Computed values

| Compound | Space group | System | Functional | Remark | Result |
|---|---|---|---|---|---|
| InGaZnO₄ (amorphous, initially bare) after HCl adsorption to a surface coverage of 7.7 per square nanometer | - | removal of one surface atom as H2O(g), 1.16 nm² cell | rev-vdW-DF2//r2SCAN+rVV10 | not checked against measurements; a rebuilt layer, which a real surface needn't reach; an upper bound; one patch of a glass that a learned potential made | lowest removal energy found among the sites, with any ligands supplied by the surface 1.28 eV |
| hexagonal 4H-SiC(0001) with one OH per top-layer Si | - | ordered monolayer of the aminosilane C15H35NSi (O-H* + R-SiMe2(NMe2) → O-SiMe2R* + HNMe2, R = undecyl) | BEEF-vdW on rev-vdW-DF2 geometries | not checked against measurements; on the hexagonally stacked one of this polytype's two terraces; a small difference, which magnifies errors | reaction energy ΔE_r per molecule inserted into the monolayer (from 2.04 to 2.44 molecules/nm², negative if downhill) 1.0 eV |
| N substituting for O at the 180° domain wall on (010) in ferroelectric orthorhombic (Pca2_1) ZrO₂ | - | with the tetragonal pattern kept and the polar layers in register, charge -1, defect at (0.25, 0.25, 0.25) of the non-polar parent's cell, 4-fold O site, one defect per 54 Å² of wall, wall moving with oxygen staying in its cation tetrahedron | r2SCAN on r2SCAN+rVV10 geometries | not checked against measurements; uncorrected for its images' field, which can attract the wall | energy barrier for the domain wall to step through the defect in the easier direction 0.246 eV; energy barrier for the domain wall to step through the defect in the harder direction 0.247 eV; highest overall energy barrier for domain-wall motion past the defect in the easier direction 0.279 eV; ΔE_barrier for the DW to pass the defect, overall, harder direction 0.280 eV |
| amorphous In-Ga-Zn-O (In:Ga:Zn = 2:1:3) | - | Zn atom (neighbours O at 1.99, 2.05 and 2.06 Å; H at 1.60 Å; nearest metal Zn at 2.70 Å; 1.6 Å from the defect) at an O vacancy holding two H (charge 0; as two H on metals; the missing O was bonded to 2 In and 2 Zn; nearest metals In at 2.2 Å, In at 2.2 Å, Zn at 2.4 Å, Zn at 3.1 Å and Zn at 3.1 Å) | r2SCAN | such values missed their lab check; a learned potential made the glass | ⁶⁷Zn quadrupolar coupling constant C_Q -21.9 MHz; quadrupolar asymmetry 0.64 |
| O vacancy with 2 added H atoms near the amorphous HfO₂/amorphous SiO₂ interface | - | 1.5 Å into the amorphous SiO2 from interface 1 | HSE06 | one site in one model | spin-only total magnetic moment of the supercell, charge state +2 0.00 μB |
| the transition state for diffusion of P into the Ni/Si-terminated NiSi(111) surface | - | axes b < a < c, 1.3 P atoms/nm², between its most stable site on the surface and that up to 2.15 Å deep | rev-vdW-DF2 | the saddle leads to a state with a displaced host atom | h_P above the clean-surface top atomic plane -1.66 Å; shortest d(P–Si) 2.25 Å; shortest d(P–Ni) 2.28 Å; Bader net atomic charge Q(P) -0.95 e |
| the reaction SiH3Cl* → SiH3* + Cl* on Co/Si-terminated CoSi(100) precovered with 2.6 acac per nm² | - | 1.56 nm² cell, acac: acetylacetonate | r2SCAN+rVV10//rev-vdW-DF2 | not checked against measurements; the slab's lower magnetic state isn't used | energy change of the surface reaction, each species adsorbed on its own -0.08 eV |
| cubic diamond (C) | - | Ru substitutional, charge +1, 1 unpaired electron | r2SCAN | rough, as its electronic state depends on the k-points; sensitive to a small gap between the defect's levels | Ru self-force constant along the softest principal axis 41.3 eV/Å²; intermediate principal value of the onsite force-constant tensor Φ_ii of the ruthenium atom 42.6 eV/Å²; on-site force constant of Ru along the stiffest direction 47.2 eV/Å² |
| tin-doped 2H-MoS₂ (P63/mmc) at a doping level of 7.7×10²⁰ atoms/cm³ (4.17% Mo-site substitution) | - | bulk layered crystal, periodic array of neutral dopants, at the undoped r2SCAN+rVV10 lattice, site symmetry mm2, no spin-orbit coupling | TASK on r2SCAN+rVV10 geometries | not checked against measurements; another form is close in energy, and other methods may prefer it; its carriers are neither clearly free nor bound; the valence band edge is ill-defined | ΔE_VBM (doped − undoped, lowest sublevel, minority spin) -0.438 eV; VBM spectral weight in the lowest of its split levels (minority spin) 15 %; doping-induced valence-band-edge shift ΔE_v for the second-lowest split component (minority spin) -0.125 eV; spectral weight of the 2nd-lowest sublevel of the split VB edge for minority spin 30 %; doping shift of the third-lowest component of the split valence band edge, minority spin 0.071 eV; share of the valence band edge spectral weight carried by its third-lowest sublevel, minority spin 44 % |
| hexagonal La₂O₃ | P3̄m1 | La-site Ti, charge +2, spin 1/2, about Cs symmetry, nucleus: La with 7 O at 2.33 to 2.76 Å, 2.76 Å from the atom with the most spin, mean of 2 alike | DD-PBE0 on HSE06 geometries | the isotropic part lacks core polarization | isotropic hyperfine constant a_iso of ¹³⁹La -12.3 MHz; anisotropic ¹³⁹La hyperfine coupling constant b (A∥ = a + 2b) -1.14 MHz |
| Ti5Si3 | P63/mcm | Cl migration by the interstitial mechanism, in the fastest direction, along [001], under 1 bar each of HCl and H2, as if the solution stayed dilute and no compound formed | RPBE + harmonic transition-state theory on rescaled r2SCAN geometries and vibrations | not checked against measurements; one saddle of the network is mostly a move of host atoms, with an assumed prefactor | base-10 logarithm of the permeability in atoms per meter per second at 100 °C -17.5; base-10 logarithm of the permeability in atoms per meter per second at 400 °C -2.5; base-10 logarithm of the permeability in atoms per meter per second at 800 °C 4.6 |
| hexagonal BN | - | N on the B site paired with the H interstitial, at the measured lattice, charge 0, Cs symmetry, atom: the defect's H, with 1 N as neighbours | r2SCAN | - | largest eigenvalue of the on-site force-constant matrix (all other atoms held fixed) 45.2 eV/Å²; on-site force constant along the intermediate principal axis (all other atoms fixed) 5.38 eV/Å²; minimum principal value of the onsite force-constant tensor Φ_ii (all other atoms clamped) 2.83 eV/Å²; ΔZPE (H − D, harmonic approximation) 98 meV |